First-principles data

## PtBaS₆ in R-3
r2SCAN results
total magnetic moment per atom: 0.00 μ_B/atom

## Ga₄Cu₂Mo in I4/mmm
PBEsol with the coupling to phonons results
electronic heat capacity coefficient γel: 6.38 mJ/(mol K²)